First-principles data

When a Gd-for-La substitution in La3Pd2CuAl3 (#157) (1 in every 9 substituted) is calculated with GGA-PBEsol, the lattice constant a is 7.204 Å, the c is 4.167 Å, the doped-site bond distance d_avg, averaged over the 11 nearest neighbours is 3.142 Å and the per-atom volume change ΔV/V0 is -0.938 %.
We ran AM05 on an In-for-Mg substitution in Mg3RhPd2Ga3 (#189) (1 in every 9 substituted) and found that its DOS within ~0.4 eV of EF is 0.406 states/eV per atom.
When Ta6Ir5Ru3Al2 (#107) is calculated with GGA-PBEsol (remark: doubtful: the cell and its end members may not have kept one structure), the energy of mixing ΔE_mix (reference states: Ta3Ru4Al and Ta3Ir4Al, both in space group P4/mmm) is 34.96 meV per atom.
When BaSrTl4O4 (P2/m) is calculated with LDA, the average electron effective mass is 0.26 m0.